DFT results

Within PBEsol ΔSCF on r²SCAN+rVV10 geometries, a surface Ru atom (bonded to 6 Al and 4 Ru, and to Br of the adsorbate; 0.1 Å above the adsorbate-free surface's top heavy atom; one of 2 alike) beside reacted HBr (split into Br (on Al and Ru) and H (on Ru)) on pristine RuAl(110) (surface coverage 1.00 nm⁻²) (remark: its lab check passed, but had no case like this; other products may be lower) is found to have a ruthenium 3d5/2 core-electron binding energy shift (ΔCEBE) from the same level in the substrate of 0.03 eV.